DFT results

We ran DFT-r2SCAN on NaKSeO<sub>4</sub> in I-4 and found that its calculated VBM–CBM gap is 4.63 eV.
When RbKCu<sub>2</sub>Se<sub>2</sub> in P-3m1 is calculated with DFT-HSE06, the calculated VBM–CBM gap is 1.33 eV.
When Al<sub>3</sub>AsSb<sub>2</sub> in P3m1 (ε<sub>biax</sub> = -0.8% in the (0001) plane) is calculated with DFT-HSE06, the calculated VBM–CBM gap is 1.15 eV.
We ran HSE12 on HfRh<sub>2</sub>Pt in P4/mmm and found that its calculated VBM–CBM gap is 0.00 eV.
When ordered Cd<sub>0.8</sub>Mg<sub>0.2</sub>Se in I-4m2 is calculated with DFT-HSE06, the calculated VBM–CBM gap is 1.84 eV.
When GaAl<sub>3</sub>P<sub>2</sub>Bi<sub>2</sub> in R3m (ε<sub>biax</sub> = +1.5% in the (0001) plane) is calculated with DFT-HSE06, the calculated VBM–CBM gap is 0.00 eV.
We ran HSE03+SOC on Hf<sub>2</sub>TiN<sub>2</sub> in R-3m and found that its calculated VBM–CBM gap is 0.00 eV.
We ran DFT-HSE06 on Na4H2O2BrCl in Pm and found that its calculated VBM–CBM gap is 5.04 eV.